Computed values

Task: estimate the DD-RSH-CAM result for a H interstitial in InP.
Answer: distance from the H atom to its nearest neighbour, P (charge +1) 1.43 Å and distance from the H atom to its nearest neighbour, In (charge -1) 2.10 Å

Task: estimate the DFT-HSE06 result for a H interstitial in GaP.
Answer: distance from the H atom to its nearest neighbour, P (charge +1) 1.41 Å and distance from the H atom to its nearest neighbour, Ga (charge -1) 1.73 Å

Q: What does r²SCAN+rVV10 give for a H interstitial in cubic ordered InAs$_{0.25}$P$_{0.75}$ (space group No. 215) (atomically ordered alloy)?
A: The distance from the H atom to its nearest neighbour, P (charge +1) is 1.40 Å and the distance from the H atom to its nearest neighbour, In (charge -1) is 2.13 Å.